Within rev-vdW-DF2, SiHN(C(CH₃)(NCH₃))(CH₃) on NiSi(111) with mixed Ni–Si termination (remark: the surface itself rearranges) is found to have a N-Si bond length within the adsorbate of 1.91 Å and a Si-H bond length within the adsorbate of 1.50 Å.

Within transition-state theory on PBEsol, an isolated Rh adatom on W(211) (remark: the same calculation in r2SCAN+rVV10 missed its lab check on barriers) is found to have a rate per path of hopping in the easiest direction (25 °C) of 2600 s⁻¹, a rate per path of hopping in the easiest direction (100 °C) of 160000 s⁻¹, a rate per path of hopping in the easiest direction (250 °C) of 1.7e+07 s⁻¹ and a rate per path of hopping in the easiest direction (400 °C) of 2.3e+08 s⁻¹.

Within r²SCAN+rVV10, the etch step (*Ge)2(*SiBr)GeBr → (*Ge)2GeBr2 + *Si (Br moving from its neighbour; once the site has reacted with 1 Br2) on bare Si0.5Ge0.5(100), with buckled dimers (p(2×2)) (A = 1.22 nm² per surface cell) (remark: not checked against measurements; one random arrangement of the alloy; other bonds change too) is found to have a reaction energy (to the product, at the best site found) of 2.50 eV.

Within LC-ωPBE-D3(BJ)/SMD//B3LYP-D4 with no outer waters, the aqueous equilibrium [Cu(H2O)6]²⁺ + C6H5N3 ⇌ [Cu(C6H5N3)(H2O)5]²⁺ + H2O (ligand, in any protonation state: benzotriazole) (remark: the same calculation in ωB97M-V/SMD missed its lab check; the method's mean absolute error on like measurements is 8.8 log units; a structure keeps a stray imaginary mode) is found to have a log10 of the binding constant at 25 °C of 4.2.

Within ωB97X-D3(BJ), gaseous GeCl(NMe2) (name: chloro(dimethylamido)germanium) is found to have a Ge-Cl distance of 2.208 Å, a Ge-N distance of 1.813 Å and a Cl-Ge-N angle of 100 degrees.

Within PBE0-D3(BJ)//ωB97X-D3(BJ), the gas-phase dissociative ionization e⁻ + MgMe2 → MgMe + CH3⁺ + 2 e⁻ (remark: not checked against measurements) is found to have a thermochemical threshold energy at 0 K of 12.55 eV.

Within HSE06, O vacancy with added F near the amorphous HfO₂/amorphous In₃GaZn₂O₈ interface (distance from interface 1 into the amorphous In₃GaZn₂O₈: 0.5 Å) (remark: one site in one model; a lower structure may be missing; not checked against measurements) is found to have a binding energy (positive if bound) relative to interstitial F 5.4 Å into the amorphous In3GaZn2O8 (Fermi level at the VBM of amorphous In3GaZn2O8) of 0.47 eV and a binding energy (positive if bound) relative to interstitial F 5.4 Å into the amorphous In3GaZn2O8 (Fermi level at mid-gap of amorphous In3GaZn2O8) of 2.74 eV.

H₂S on Ir(111) precovered with 0.25 ML O in fcc sites, (2×2) cell (molecular adsorbate, areal density 0.98 nm⁻²) was studied in r²SCAN+rVV10, where its net Bader charge on the adsorbate equals 0.26 e and its work function change on adsorption equals -0.71 eV.

La3Os (Pnma) (axes c < a < b) was studied in r2SCAN, where its lattice constant a equals 7.385 Å, its lattice constant b equals 9.998 Å and its lattice constant c equals 6.801 Å.

the aqueous-phase reaction in which H₂O₂ oxidizes the Si-H bond of a SiH₂(GeH₃)-H cluster used to model SiGe (stepwise oxidative pathway, 1 M etchant, 3 added explicit waters) was studied in ωB97M-V/SMD//B3LYP-D4 (remark: this method missed its lab check; in ωB97M-V/SMD it lies below a neighboring minimum, so is no barrier from that side), where its Gibbs energy of the first transition state relative to the separated reactants (Si-O forms and 2 H transfers, 25 °C) equals 102.5 kJ/mol.

A surface O atom (bonded to H and 2 Zr; level with the surface's top heavy atom; one of 3 alike) of hydroxylated (1̄11) surface of monoclinic ZrO₂ with 4.5 bridging OH groups per nm² was studied in HSE06 ΔSCF on r²SCAN+rVV10 geometries (remark: its lab check passed, but had no case like this), where its core-level O 1s binding energy (from the vacuum level, calibrated to one measured line) equals 535.68 eV and its core-level O 1s binding-energy shift (relative to the substrate's own line) equals 1.04 eV.

Within r2SCAN, rock salt AlN with Sc on 50% of the cation sites (stress-free, one quasi-random Al24Sc24N48 cell) (remark: the same calculation in r2SCAN+rVV10 missed its lab check) is found to have an energy relative to the wurtzite phase of 56.6 meV per formula unit.